First-principles data

r²SCAN run on monoclinic In2Au8Y (space group C2/m) finished: width of the hyperbolic region = 0.00 eV, absorptive part ε2 of the interband dielectric function averaged from 800 to 2500 nm = 63
r²SCAN run on ZnVAsO6 (space group P-31c) finished: average volume per atom = 10.1 Å3/atom